DFT results

SiClF* dissociation into SiF* and Cl* on the Si-terminated C49-TiSi<sub>2</sub>(021) surface (a < c < b) by RPBE//rev-vdW-DF2 (remark: not checked against measurements) → ΔE<sub>rxn</sub> (species adsorbed separately) -0.39 eV
the reaction TaF* + H* → Ta* + HF* on Al-terminated Al3Ta(110) by optB88-vdW//rev-vdW-DF2 (remark: this method puts whole depositions too far uphill) → ΔE<sub>rxn</sub> (species adsorbed separately) 2.05 eV